PET-MAD predicts that Zr4CuN2 (Cmcm) (temperature: 1600) has a spread in axial thermal expansivity (largest minus smallest) from 300 to 1600 K, by molecular dynamics with a foundation-model potential of 1.6 10⁻⁶/K.
PET-MAD predicts that PaRu2Al (P4/mmm) (temperature: 1600) has a spread in axial thermal expansivity (largest minus smallest) from 300 to 1600 K, by molecular dynamics with a foundation-model potential of 6.4 10⁻⁶/K.
PET-MAD gives C11b WSi2 (temperature: 1600) a spread in axial thermal expansivity (largest minus smallest) from 300 to 1600 K, by molecular dynamics with a foundation-model potential of 4.6 10⁻⁶/K.
PET-MAD predicts that Hf2Al4C5 (R-3m) (temperature: 1600) has a spread in axial thermal expansivity (largest minus smallest) from 300 to 1600 K, by molecular dynamics with a foundation-model potential of 1.2 10⁻⁶/K.
PET-MAD predicts that HfTiN2 (R-3m) (temperature: 1600) has a spread in axial thermal expansivity (largest minus smallest) from 300 to 1600 K, by molecular dynamics with a foundation-model potential of 1.4 10⁻⁶/K.
PET-MAD predicts that Zr5CN4 (R-3m) (temperature: 1600) has a spread in axial thermal expansivity (largest minus smallest) from 300 to 1600 K, by molecular dynamics with a foundation-model potential of 0.1 10⁻⁶/K.
PET-MAD gives ZrAl4C4 (P-3m1) (temperature: 1600) a spread in axial thermal expansivity (largest minus smallest) from 300 to 1600 K, by molecular dynamics with a foundation-model potential of 1.2 10⁻⁶/K.
PET-MAD predicts that C54-TiSi2 (temperature: 1600) has a spread in axial thermal expansivity (largest minus smallest) from 300 to 1600 K, by molecular dynamics with a foundation-model potential of 2.6 10⁻⁶/K.